First-principles data

We ran r2SCAN on CeRu2B2 (No. 70) and found that its mean Bader charge (Ce) is 1.58 e, its mean Bader charge (Ru) is -0.45 e and its mean Bader charge (B) is -0.35 e.
When Ni5Zn4In (No. 123) is calculated with r2SCAN, the mean Bader charge (Ni) is -0.25 e, the mean Bader charge (Zn) is 0.23 e and the mean Bader charge (In) is 0.35 e.
We ran r2SCAN on Ag2Au3Ge (No. 11) and found that its mean Bader charge (Ag) is 0.23 e, its mean Bader charge (Au) is -0.31 e and its mean Bader charge (Ge) is 0.47 e.
We ran r2SCAN on Y3Au2Cd3 (No. 189) and found that its mean Bader charge (Y) is 1.70 e, its mean Bader charge (Au) is -1.73 e and its mean Bader charge (Cd) is -0.55 e.
When tetrarooseveltite (bismuth arsenate) is calculated with r2SCAN, the mean Bader charge (Bi) is 2.15 e, the mean Bader charge (As) is 2.84 e and the mean Bader charge (O) is -1.25 e.
When Tl3SbBr6 (No. 14) is calculated with r2SCAN+rVV10, the mean Bader charge (Tl) is 0.70 e, the mean Bader charge (Sb) is 1.43 e and the mean Bader charge (Br) is -0.59 e.
When V3Fe4Ga (No. 166) is calculated with r2SCAN, the mean Bader charge (V) is 0.85 e, the mean Bader charge (Fe) is -0.56 e and the mean Bader charge (Ga) is -0.30 e.
When RhPtSb4 (No. 14) is calculated with r2SCAN, the mean Bader charge (Rh) is -0.61 e, the mean Bader charge (Pt) is -0.89 e and the mean Bader charge (Sb) is 0.38 e.
We ran r2SCAN on NbPt5Zn (No. 123) and found that its mean Bader charge (Nb) is 1.78 e, its mean Bader charge (Pt) is -0.47 e and its mean Bader charge (Zn) is 0.58 e.
When CoRh9Ir2 (No. 123) is calculated with r2SCAN, the mean Bader charge (Co) is 0.48 e, the mean Bader charge (Rh) is -0.02 e and the mean Bader charge (Ir) is -0.16 e.
When Ba8Bi6O21 (No. 2) is calculated with r2SCAN, the mean Bader charge (Ba) is 1.59 e, the mean Bader charge (Bi) is 2.32 e and the mean Bader charge (O) is -1.27 e.
When Sc6RuGa5 (Cmmm) is calculated with r2SCAN, the mean Bader charge (Sc) is 1.43 e, the mean Bader charge (Ru) is -1.88 e and the mean Bader charge (Ga) is -1.34 e.